First-principles data

formula  symmetry  functional  ΔE<sub>f</sub> [eV per atom]
C<sub>4</sub>H<sub>6</sub>S<sub>4</sub>  P-1, #2  r2SCAN+D4  0.02
RbBePS4  I-4  r2SCAN+rVV10  -0.94
Pr2Y4O9  Cm  r²SCAN  -3.75
CsAgCdO2  P2/c  r2SCAN+rVV10  -0.99